DFT results

Cd2HgS3 (P63mc, No. 186) / PBE+D3 / calculated band gap: 0.71 eV